Computed values

The 90° partial dislocation of Shockley type in InP (space group F-43m, #216) (Burgers vector 1/6⟨112⟩, line along ⟨110⟩, glide plane (111), core structure: glide set, with the double-period reconstruction, dipole array with cores 20 Å apart) was studied in DFT-r2SCAN (remark: not checked against measurements), where its smallest bond angle (at the In core) equals 94 degrees, its largest bond angle (at the In core) equals 139 degrees, its lowest change in an atom's Voronoi volume from the bulk (at the In core) equals -4.2 % and its highest change in an atom's Voronoi volume from the bulk (at the In core) equals 8.8 %.